Q: What does PBE0-D3(BJ)//ωB97X-D3(BJ) give for the gas-phase dissociative ionization e⁻ + MoO2Cl2(OMe2) → MoO2Cl2 + Me2O⁺ + 2 e⁻ (remark: not checked against measurements)?
A: The 0 K thermochemical threshold energy is 10.00 eV.

Task: estimate the PBE0-D3(BJ)//ωB97X-D3(BJ) result for Si(SH)₃⁻ formation through loss of neutral SH in DEA to gaseous Si(SH)₄ (remark: not checked against measurements).
Answer: 0 K thermochemical threshold energy 1.45 eV

Task: estimate the r²SCAN-D4//ωB97X-D3(BJ) result for the dissociative attachment of a free electron to TeO₂Cl₂ (gas phase, products TeOCl₂⁻ and O) (remark: not checked against measurements).
Answer: 0 K thermochemical threshold energy -0.69 eV

Task: estimate the B2GP-PLYP-D3(BJ)//ωB97X-D3(BJ) result for the gas-phase dissociative ionization e⁻ + SiMe3Et → SiMe2Et + CH3⁺ + 2 e⁻ (remark: not checked against measurements).
Answer: 0 K thermochemical threshold energy 13.62 eV

Q: What does r²SCAN-D4//ωB97X-D3(BJ) give for the gas-phase dissociative ionization e⁻ + CF2=C=CF2 → C3F3⁺ + F + 2 e⁻ (parent molecule: tetrafluoroallene)?
A: The 0 K thermochemical threshold energy is 13.13 eV.

Task: estimate the PBE0-D3(BJ)//ωB97X-D3(BJ) result for electron-impact ion-pair formation from gas-phase Co(CO)₂(NO)(PH₃) producing Co(CO)₂(NO)⁻ and PH₃⁺ (remark: not checked against measurements).
Answer: 0 K thermochemical threshold energy 9.20 eV

Task: estimate the PBE0-D3(BJ)//ωB97X-D3(BJ) result for the process e⁻ + Si₅H₁₂ → Si(SiH₃)₃ + SiH₃⁻ (dissociative attachment, gas phase) (remark: not checked against measurements).
Answer: 0 K thermochemical threshold energy 1.74 eV

Q: What does B2GP-PLYP-D3(BJ)//ωB97X-D3(BJ) give for the gas-phase ion-pair formation e⁻ + Ta(OEt)5 → Ta(OEt)4⁺ + OEt⁻ + e⁻ (remark: not checked against measurements)?
A: The 0 K thermochemical threshold energy is 7.13 eV.

Task: estimate the PBE0-D3(BJ)//ωB97X-D3(BJ) result for the gas-phase ion-pair dissociation e⁻ + ZrBr₂ → ZrBr⁺ + Br⁻ + e⁻ (remark: not checked against measurements).
Answer: 0 K thermochemical threshold energy 7.93 eV

Q: What does PBE0-D3(BJ)//ωB97X-D3(BJ) give for the InF(OH)⁺ + OH + 2e⁻ channel in electron ionization of gas-phase InF(OH)₂ (remark: not checked against measurements)?
A: The 0 K thermochemical threshold energy is 11.66 eV.

Q: What does ωB97M-V//ωB97X-D3(BJ) give for the gas-phase dissociative ionization e⁻ + PhNO2 → C6H4NO2⁺ (SMILES O=[N+]([O-])c1[c]cccc1) (rearranged) + H + 2 e⁻ (parent molecule: nitrobenzene)?
A: The 0 K thermochemical threshold energy is 12.47 eV.

Task: estimate the ωB97M-V//ωB97X-D3(BJ) result for the Si(NSi₂H₆)⁺ + H + 2e⁻ channel in electron ionization of gaseous SiH(NSi₂H₆) (remark: not checked against measurements).
Answer: 0 K thermochemical threshold energy 9.39 eV

Task: estimate the CCSD(T)//ωB97X-D3(BJ) result for the gas-phase dissociative electron attachment e⁻ + SiH2(SMe) → SiH2⁻ + SMe (remark: not checked against measurements).
Answer: 0 K thermochemical threshold energy 1.62 eV

Task: estimate the ωB97M-V//ωB97X-D3(BJ) result for the gas-phase dissociative ionization e⁻ + Ge(OEt)4 → Ge(OEt)3⁺ + OEt + 2 e⁻ (remark: not checked against measurements; a structure keeps a stray imaginary mode).
Answer: 0 K thermochemical threshold energy 10.62 eV

Task: estimate the r²SCAN-D4//ωB97X-D3(BJ) result for the gas-phase dissociative electron attachment e⁻ + Mo(cod) → Mo⁻ + cod (cod: 1,5-cyclooctadiene) (remark: not checked against measurements).
Answer: 0 K thermochemical threshold energy 1.46 eV

Q: What does r²SCAN-D4//ωB97X-D3(BJ) give for the gas-phase ion-pair formation e⁻ + SiH3CH2SiH2Me → SiH2Me⁻ + CH2SiH3⁺ (rearranged) + e⁻ (parent molecule: 1,3-disilabutane) (remark: not checked against measurements)?
A: The 0 K thermochemical threshold energy is 9.66 eV.

Task: estimate the r²SCAN-D4//ωB97X-D3(BJ) result for the gas-phase EI fragmentation pathway GeCl₂(OH) + e⁻ → GeCl(OH) + Cl⁺ + 2e⁻ (remark: not checked against measurements).
Answer: 0 K thermochemical threshold energy 15.06 eV

Task: estimate the ωB97M-V//ωB97X-D3(BJ) result for the gas-phase dissociative ionization e⁻ + AlMeBr2 → AlMeBr + Br⁺ + 2 e⁻ (remark: not checked against measurements).
Answer: 0 K thermochemical threshold energy 16.08 eV

Task: estimate the PBE0-D3(BJ)//ωB97X-D3(BJ) result for the gas-phase dissociative electron attachment e⁻ + PCl2(OSiMe3) → PCl2⁻ + OSiMe3 (remark: not checked against measurements).
Answer: 0 K thermochemical threshold energy 2.76 eV

Q: What does CCSD(T)//ωB97X-D3(BJ) give for the gas-phase dissociative ionization e⁻ + CBrI → CI + Br⁺ + 2 e⁻?
A: The 0 K thermochemical threshold energy is 14.34 eV.

Task: estimate the ωB97M-V//ωB97X-D3(BJ) result for the dissociative attachment of a free electron to SiHClI₂ (gas phase, products SiHClI⁻ and I) (remark: not checked against measurements).
Answer: 0 K thermochemical threshold energy 0.34 eV

Q: What does PBE0-D3(BJ)//ωB97X-D3(BJ) give for the dissociative attachment process e + CH₃Br → Br⁻ + CH₃ in the gas phase (remark: not checked against measurements)?
A: The 0 K thermochemical threshold energy is -0.32 eV.

Task: estimate the ωB97M-V//ωB97X-D3(BJ) result for the gas-phase ion-pair formation e⁻ + AlCl(NH2) → AlCl⁺ + NH2⁻ + e⁻ (remark: not checked against measurements).
Answer: 0 K thermochemical threshold energy 10.91 eV

Task: estimate the B2GP-PLYP-D3(BJ)//ωB97X-D3(BJ) result for the NiO⁺ + H + 2e⁻ channel in electron ionization of gaseous Ni(O)H (remark: not checked against measurements; a ground state's spin is unsure).
Answer: 0 K thermochemical threshold energy 10.76 eV